{"formula": "zinc-blende GaAs", "sg": "F-43m", "case": "S on As's site next to a vacancy of Ga, charge -1, spin 1/2, about Cs symmetry, nucleus: As with 4 Ga at 2.45 to 2.47 Å, 4.16 Å from the atom with the most spin, mean of 2 alike", "xc": "HSE06", "remark": "the isotropic part lacks core polarization; in a test radical the isotropic part was over 25% off the all-electron value", "smallest-magnitude principal value of the ⁷⁵As hyperfine tensor [MHz]": -0.87, "⁷⁵As A-tensor principal value (second largest in magnitude) [MHz]": -1.18, "⁷⁵As hyperfine principal component Azz (largest in magnitude) [MHz]": 28.8}